Computed values

LAK + a wind-force scattering model predicts that the jump of one host Hf atom into a neighboring Hf vacancy in tetragonal Hf2Si (I4/mcm) (2.91 Å hop along (-0.31, 0.31, 0) in fractional coordinates) (remark: the same calculation in r2SCAN missed its lab check; its sign is often wrong in transition metals) has an electromigration wind-force coefficient K, Z*_wind × ρ, with j parallel to the jump vector (negative = force in the direction of electron flow) of 223 micro-ohm cm.
RPBE + a wind-force scattering model predicts that the jump of one host Mo atom into a neighboring Mo vacancy in MoSi2 (I4/mmm) (3.2 Å jump with fractional vector 0, -1, 0) (remark: the same calculation in r2SCAN missed its lab check; the scattering model may not suit this case; may be far off, as the crystal has few carriers; its sign is often wrong in transition metals) has an electromigration wind-force coefficient K, Z*_wind × ρ, with j parallel to the jump vector (negative = force in the direction of electron flow) of -2404 micro-ohm cm.